{"compound": "intermetallic La2AgGa4Al3", "space_group": "P-4m2, No. 115", "method": "r2SCAN meta-GGA", "average Bader volume of La [Å³]": 23.4, "average Bader volume of Ag [Å³]": 22.0, "average Bader volume of Ga [Å³]": 24.8, "average Bader volume of Al [Å³]": 12.6}
{"compound": "Sc4PbC2Bi", "space_group": "P-6m2", "method": "r2SCAN meta-GGA", "average Bader volume of Sc [Å³]": 11.1, "average Bader volume of Pb [Å³]": 34.5, "average Bader volume of C [Å³]": 18.9, "average Bader volume of Bi [Å³]": 33.8}
{"compound": "calcium hafnium fluoride (CaHfF6)", "space_group": "Cmme, No. 67", "method": "r2SCAN meta-GGA", "average Bader volume of Ca [Å³]": 12.0, "average Bader volume of Hf [Å³]": 9.1, "average Bader volume of F [Å³]": 13.4}
{"compound": "strontium lead tin selenide (SrPb3Sn2Se6)", "space_group": "C2/m, No. 12", "method": "r2SCAN+rVV10", "average Bader volume of Sr [Å³]": 19.1, "average Bader volume of Pb [Å³]": 25.8, "average Bader volume of Sn [Å³]": 24.0, "average Bader volume of Se [Å³]": 33.0}
{"compound": "intermetallic Mg2IrZn", "space_group": "Pmmn, No. 59", "method": "r2SCAN meta-GGA", "average Bader volume of Mg [Å³]": 5.6, "average Bader volume of Ir [Å³]": 33.8, "average Bader volume of Zn [Å³]": 17.5}
{"compound": "SrMg2Zn3", "space_group": "Cmcm", "method": "r2SCAN meta-GGA", "average Bader volume of Sr [Å³]": 22.0, "average Bader volume of Mg [Å³]": 8.1, "average Bader volume of Zn [Å³]": 32.2}
{"compound": "intermetallic Y2Pt3CuAl4", "space_group": "P-4m2, No. 115", "method": "r2SCAN meta-GGA", "average Bader volume of Y [Å³]": 15.6, "average Bader volume of Pt [Å³]": 33.6, "average Bader volume of Cu [Å³]": 18.8, "average Bader volume of Al [Å³]": 7.5}
{"compound": "TlSnPS4", "space_group": "Pna21, No. 33", "method": "r2SCAN+rVV10", "average Bader volume of Tl [Å³]": 30.2, "average Bader volume of Sn [Å³]": 22.5, "average Bader volume of P [Å³]": 9.7, "average Bader volume of S [Å³]": 27.5}
{"compound": "intermetallic YAg7Ga5", "space_group": "Imm2, No. 44", "method": "r2SCAN meta-GGA", "average Bader volume of Y [Å³]": 16.8, "average Bader volume of Ag [Å³]": 18.9, "average Bader volume of Ga [Å³]": 15.7}
{"compound": "Cd2IBr3", "space_group": "C2/m, No. 12", "method": "r2SCAN+rVV10", "average Bader volume of Cd [Å³]": 17.3, "average Bader volume of I [Å³]": 41.9, "average Bader volume of Br [Å³]": 35.7}
{"compound": "cupromolybdite (Cu3Mo2O9)", "method": "r2SCAN+U", "average Bader volume of Cu [Å³]": 9.9, "average Bader volume of Mo [Å³]": 11.2, "average Bader volume of O [Å³]": 15.6}
{"compound": "Mg6Rh5Cu", "space_group": "Immm", "method": "r2SCAN meta-GGA", "average Bader volume of Mg [Å³]": 5.2, "average Bader volume of Rh [Å³]": 25.3, "average Bader volume of Cu [Å³]": 19.4}